Calculated properties

MACE-MPA-0 (machine-learned potential) gives BaLu2Se4 (space group Fd-3m) a formation enthalpy of -1.81 eV atom⁻¹.